Computed values

monoclinic GeSi<sub>2</sub> (space group C2/m, monoclinic) by PBE0@PBE -> computed smallest direct gap 2.290 eV
monoclinic ordered GeS<sub>0.2</sub>Te<sub>0.8</sub> (space group Cm, monoclinic), (001) in-plane biaxial strain of +1.2% by GW (G₀W₀@PBE) -> computed smallest direct gap 0.896 eV
In2GaAlS6 (space group P-6m2), at 1 GPa by HSE06@PBE -> computed smallest direct gap 1.288 eV
stannite Cu<sub>2</sub>ZnSiTe<sub>4</sub> by PBE -> computed smallest direct gap 0.149 eV; vs expt.: band gap 1.47 eV (tetragonal)